DFT results

r2SCAN with semicore states predicts that the 90 O atoms in amorphous In-Ga-Zn-O (In:Ga:Zn = 1:1:2) (quenched sample no. 7, free of defects) (remark: such values missed their lab check; a learned potential made the glass) has a mean size of the quadrupole coupling C_Q of ¹⁷O (over all) of 3.54 MHz, a mean size of the quadrupole coupling C_Q of ¹⁷O (over the 40 bonded to 3 metals) of 4.83 MHz and a mean size of the quadrupole coupling C_Q of ¹⁷O (over the 49 bonded to 4 metals) of 2.47 MHz.